According to optB88-vdW, AlYO$_{3}$ (space group R32) has a m$_{e}$* of 0.54 m0. At the LDA level, Cd$_{4}$S$_{3}$Te (space group Cm) (remark: doubtful: the gap is so narrow that the bands may be inverted) shows a m$_{e}$* of 0.07 m0.